DFT results

1. AlB<sub>2</sub>N<sub>3</sub> (C2/m), at 1.5 GPa: revTPSS (remark: doubtful) hole conductivity effective mass (directional harmonic mean) 1.008 m₀
2. SiO<sub>2</sub> (P1), -1% uniaxial strain along [100]: HSE (remark: doubtful) hole conductivity effective mass (directional harmonic mean) 4.409 m₀
3. C<sub>2</sub>H<sub>6</sub>Zn (P2<sub>1</sub>/c), at 4 GPa: rMGGAC (remark: doubtful) hole conductivity effective mass (directional harmonic mean) 1.677 m₀
4. PbMgS<sub>2</sub> (P3m1), at 8 GPa: optB86b-vdW hole conductivity effective mass (directional harmonic mean) 0.521 m₀